Simulation summary

K₃InBr₄ (space group I4/mmm), (100) surface, 6.5 Å thick film / HSE06 / EA 1.31 eV